DFT results

Mn substituting for Si at the coincidence interface of C54 TiSi2(001) with Ta-terminated WC-type TaN(0001) (one solute atom per 1.38 nm², matched at 7:19 surface cells, rotated by 4.2°, TaN strained by -1.2% and -1.8%, with a the shortest axis and c the longest) was studied in PBEsol (remark: not checked against measurements; an idealized interface, with no sites tried inside the TaN; may depend strongly on the coverage; the solute relaxes over 1 Å off that site), where its impurity segregation energy at the most favourable site with respect to a substitutional lattice site in bulk TiSi2 (negative = exothermic) equals -1.92 eV.

Within RPBE, Co_Si at the (131) twin boundary in C54 TiSi2 (one solute per 0.73 nm² of boundary, lattice parameters ordered a < b < c) (remark: not checked against measurements) is found to have an impurity segregation energy at the most favourable site with respect to a substitutional lattice site in bulk TiSi2 (negative = exothermic) of -1.29 eV.

Within RPBE, substitutional Cl on a Si site at the C54 TiSi2(001)/N-terminated wurtzite AlN(000-1) coincidence interface (1 solute atom/0.79 nm², supercell matching 4:9 surface cells, rotation θ = 0.1°, ε(AlN) = 2.5%, 1.9%, with a < b < c) (remark: not checked against measurements; an idealized interface, with no sites tried inside the AlN) is found to have an impurity segregation energy at the most favourable site with respect to a substitutional lattice site in bulk TiSi2 (negative = exothermic) of -1.61 eV.

Within r²SCAN, Ru substituting for Si at the coincidence interface of C54 TiSi2(001) with Ru(0001) (substituting on the most open Si site, one solute atom per 0.79 nm², matched at 1:3 surface cells, rotated by 29.9°, Ru strained by 2% and 1.4%, with a the shortest axis and c the longest) (remark: not checked against measurements; an idealized interface, with no sites tried inside the Ru) is found to have a solute binding energy relative to a substitutional site in bulk TiSi2, negative if bound of -0.30 eV.

Co substituting for Ti at the coincidence interface of C54 TiSi2(001) with Si-terminated 3C-SiC(111) (substituting on the most open Ti site, one solute atom per 0.59 nm², matched at 3:7 surface cells, rotated by 10.7°, SiC strained by 1.6% and 1%, with a the shortest axis and c the longest) was studied in r²SCAN (remark: not checked against measurements; an idealized interface, with no sites tried inside the SiC), where its solute binding energy relative to a substitutional site in bulk TiSi2, negative if bound equals 0.54 eV.

S_Ti at the coincidence-site interface between C54 TiSi2(001) and TiN(111) terminated by N (replacing Ti at a distance of 1.9 Å from the interface plane, one solute per 1.38 nm², 7:19 surface-cell ratio, relative rotation 4.2°, TiN under -3.1% and -3.6% strain, lattice constants a < b < c) was studied in r²SCAN (remark: not checked against measurements; an idealized interface, with no sites tried inside the TiN; may depend strongly on the coverage; the solute relaxes over 1 Å off that site), where its solute binding energy relative to a substitutional site in bulk TiSi2, negative if bound equals -1.76 eV.

Within r²SCAN, Cl substituting for Si at the coherent interface of C54 TiSi2(001) with O-terminated α-quartz SiO2(0001) (substituting for Si on the interface plane, one solute atom per 0.59 nm², matched at 1:1 surface cells, rotated by 0.1°, SiO2 strained by -2.9% and -3.4%, with a the shortest axis and c the longest) (remark: not checked against measurements; an idealized interface, with no sites tried inside the SiO2; the solute relaxes over 1 Å off that site) is found to have a solute binding energy relative to a substitutional site in bulk TiSi2, negative if bound of -1.39 eV.